Computed values

HSE06 predicts that Hf2AlN (P63/mmc) (on the lattice of Ti2AlN) has a density of states within about 0.2 eV of the Fermi level of 0.289 states/eV per atom.